{"compound": "bismuth sulfide", "space_group": "R-3m, #166", "expt.": "Bi2S3 (Pnma): band gap = 1.3 eV (direct)", "method": "r2SCAN+rVV10", "calculated electronic band gap [eV]": 0.98}
{"compound": "AgAsSe3", "space_group": "I4/mmm", "method": "r2SCAN+rVV10", "calculated electronic band gap [eV]": 0.00}